Fe2Pd3 (space group R-3m, #166)
functional: DFT (r2SCAN)
maximum local moment m_max: 3.26 Bohr magnetons
saturation magnetic polarisation Js: 1.19 T
abs(P(EF)): 61 %
FM stabilisation energy against the most favourable competing order: 4 meV per magnetic atom

CoOsGe2 (space group P21, #4)
functional: DFT (r2SCAN)
enthalpy of formation: 0.02 eV per atom

Sr2ScTaO6 (space group P21/c)
functional: hybrid DFT (HSE06)
calculated bandgap energy: 5.12 eV

AcHfN2(10-14) (space group R-3m, #166)
functional: DFT (r2SCAN)
E_surf: 0.91 J m-2